DFT results

MgAl2GeN4 [Pmn21], (010) surface by r²SCAN (remark: about 0.4 eV less on a face of like energy) -> semilocal ionisation energy 5.84 eV, semilocal electron affinity 1.76 eV
Mn2Ti3O8 (manganese titanium oxide) [No. 212] by r²SCAN -> volume 11.8 Å³/atom
Sr4ZnSi3 [Amm2] by r²SCAN -> volume 28.8 Å³/atom
BaLaCuTe3 (barium lanthanum copper telluride) [No. 62] by r²SCAN -> electronic permittivity by r2SCAN 7.75
Cu15Ga4Ge [P4/mmm], (115) surface by the study of adsorption in BEEF-vdW (on RPBE's structures) -> spread of the adsorption energy of OH over BEEF-vdW's ensemble 0.25 eV, spread of the adsorption energy of Cl over BEEF-vdW's ensemble 0.14 eV, spread of the adsorption energy of Cl less that of OH over BEEF-vdW's ensemble 0.18 eV
Sc6IrSb2 [P-62m] by r2SCAN+rVV10 -> volume 22.2 Å³/atom
MgBeSi2P4 [I-4] by derived from HSE06, and from the study of doping limits (r2SCAN, against HSE06's band edges) -> span between the two doping limits 1.37 eV
antiperovskite Mn3InN [Pm-3m] by r2SCAN+rVV10 -> density 7.21 g/cm³, energy above competing phases -28 meV/atom, cohesive energy 3.94 eV/atom, states at Fermi level 0.54 per eV per atom